DFT results

Formula	Case	Theory	Remark	Result
Ti(0001) at a terrace loading of 7.6 F/nm²	etch step *TiF + *F → TiF2(g) (the Ti is an adatom, and takes F from the terrace), cell area 1.19 nm²	RPBE//r2SCAN+rVV10	not checked against measurements; its electronic state is in doubt; r2SCAN+rVV10's magnetism here may be an artefact; the initial surface has a lower form	activation energy E_a 0.41 eV
clean (001) surface of silicon with 2×1 periodicity	reaction Si2H6(g) → Si2H5* + H* (dissociative adsorption; Si2H5 goes to the C atom and H to the Si atom) at the two atoms of one dimer (bare Si and bare C), surface supercell of 2.36 nm²	rev-vdW-DF2//r2SCAN+rVV10	r2SCAN+rVV10 missed its lab check on barriers	E_a from the adsorbed state 0.10 eV; relative energy of the transition state (zero = separated reactants) -0.31 eV; E_a,rev 1.97 eV; ΔE‡_overall, largest rise from any state to a subsequent one 0.10 eV
clean MgO(100) surface	ligand transfer O* + SOCl2 → O-SOCl* + Cl*, which hands Cl to a top Mg atom (originally bonded to 5 O), cell area 1.41 nm²	r2SCAN+rVV10	not checked against measurements; a lower path may exist; its electronic state is in doubt; the ligand ends on another atom; the saddle may be that of another motion	E_a from the adsorbed state 0.91 eV; apparent activation barrier relative to the separated reactants 0.07 eV; reverse barrier (from the adsorbed state) 1.95 eV; max_(i<j) (E_j − E_i) along the reaction path 0.91 eV
Cl-covered Si₀.₅Ge₀.₅(001)-2×1, coherently strained to Si (−2.0% in-plane strain)	reaction H(g) + Cl* → HCl(g) (abstraction by a radical) at a surface Si atom, surface supercell of 2.36 nm²	HSE06-D3(BJ)//r2SCAN+rVV10 with a ωB97M-V cluster correction	r2SCAN+rVV10 missed its lab check on barriers; one random arrangement of the alloy	E_a from the adsorbed state 0.50 eV; relative energy of the transition state (zero = separated reactants) 0.53 eV; activation energy of the reverse reaction starting from the adsorbed products 1.09 eV; energetic span of the reaction path, desorption included (largest rise from any state to a later one) 0.53 eV
amorphous SiO2 with 4.1 OH per nm²	etch step (*O)2Si(OH)2 + H2O(g) + NH3(g) → (*O)Si(OH)3 + *OH + NH3(g) (H2O breaking the Si-O back bond, with NH3 as the proton's relay; once the site has reacted with 1 H2O), at the Si that starts bonded to O at 1.61, O at 1.63, O at 1.63 and O at 1.63 Å, whose 1.63 Å bond breaks, 1.45 nm² cell	HSE06-D3(BJ)//r2SCAN+rVV10 with a ωB97M-V cluster correction	r2SCAN+rVV10 missed its lab check on barriers; a higher saddle may lie on the way; one patch of a glass that a learned potential made; one site of one small amorphous model; the surface is metastable, as it has a lower form	E_a (from the adsorbed state) 1.20 eV; transition state energy E_TS referenced to the free reactants -0.33 eV; reverse barrier height (from an intermediate state) 0.51 eV; overall reaction barrier, taken as the greatest climb from any state to a later one on the energy profile including desorption 1.36 eV
otherwise H-covered Si(110)	reaction Si2H5* + H* → SiH2* + SiH4(g) (elimination from an adsorbed fragment; the group's SiH3 leaves with the other site's H, and its Si atom bonds to that site) at two bonded surface atoms (Si-Si2H5 and Si-H), 1.25 nm² cell	HSE06-D3(BJ)//r2SCAN+rVV10	not checked against measurements; a lower path may exist	energy barrier 2.85 eV; E_a,rev (from adsorbed products) 1.27 eV
otherwise clean (11-20)-oriented AlN surface	reaction NH3(g) + H* → NH2* + H2(g) (exchange with a surface group; the molecule's H atom bonds to the surface group's H atom, and the rest of the molecule stays on the surface) at a surface Al atom, surface supercell of 1.07 nm²	ωB97M-V//r2SCAN+rVV10	not checked against measurements; a higher saddle may lie on the way; the barrier may be largely the molecule's release from another site	E_a from the adsorbed state 1.89 eV; relative energy of the transition state (zero = separated reactants) -0.23 eV; activation energy of the reverse reaction starting from the adsorbed products 0.74 eV
bare TiN(100)	reaction [C2H3O2]* + Zr(NMe2)4 → NMe2* + [C2H3O2]Zr(NMe2)3* (Zr(NMe2)4 = tetrakis(dimethylamido)zirconium) at a full inhibitor layer of acetic acid (bound by AcOH → C2H3O2* + ½ H2; 5.6 per nm²), 1.78 nm² cell	optB88-vdW//r2SCAN+rVV10	not checked against measurements; a higher saddle may lie on the way; an unconfirmed saddle; its electronic state is in doubt	activation barrier relative to the adsorbed state 2.16 eV
bare Ru(0001) slab	reaction SiMe3(NMe2) → C5H14NSi* + H* (by C-H scission; SiMe3(NMe2) = (dimethylamino)trimethylsilane), supercell area of 1.01 nm²	optB88-vdW//r2SCAN+rVV10	r2SCAN+rVV10 missed its lab check on barriers	activation barrier relative to the adsorbed state 0.47 eV; ΔE_TS (vs. separated reactants) -0.69 eV
amorphous Al₂O₃ film surface with an areal OH density of 7.2/nm²	reaction C4H4N* + H* → pyrrole at a full inhibitor layer of pyrrole (bound by pyrrole + OH* → C4H4N* + H2O; 2.7 per nm²), supercell area of 1.11 nm²	r2SCAN+rVV10	this method missed its lab check on layers' densities and losses; one patch of a glass that a learned potential made; the slab has a lower form	activation energy barrier 0.62 eV; reaction energy excluding product desorption -0.09 eV; energy of reaction to the separated products 0.53 eV; by-product desorption energy 0.62 eV
non-crystalline Si₃N₄ with 4.3 surface NH₂ and 4.3 surface NH per square nanometer	reaction N-H* + Ru(cymene)(chd) → N-Ru(chd)(cymene·H)* (Ru(cymene)(chd) = (1,3-cyclohexadiene)(p-cymene)ruthenium), supercell area of 1.16 nm²	rev-vdW-DF2//r2SCAN+rVV10	r2SCAN+rVV10 missed its lab check on barriers; a lower path may exist; crowded by its periodic images; its edge-sharing tetrahedra may be unusually reactive; one patch of a glass that a learned potential made; the saddle may be that of another motion; the slab has a lower form	activation barrier relative to the adsorbed state 1.70 eV; ΔE_TS (vs. separated reactants) 0.81 eV
β-phase Ga₂O₃(010) surface after hydroxylation, with areal densities of 5.8 nm⁻² for terminal OH and 5.8 nm⁻² for bridging OH	reaction O-H* + InCp → O-In* + CpH (first ligand exchange), surface supercell of 1.37 nm²	ωB97M-V//r2SCAN+rVV10	r2SCAN+rVV10 missed its lab check on barriers	E_a from the adsorbed state 0.91 eV; relative energy of the transition state (zero = separated reactants) 0.17 eV; activation energy of the reverse reaction starting from the adsorbed products 1.15 eV; energetic span of the reaction path, desorption included (largest rise from any state to a later one) 0.91 eV